Computed values

[r2SCAN+SOC] NaAgI₆ (P1̄, no. 2): effective mass of electrons = 1.00 m₀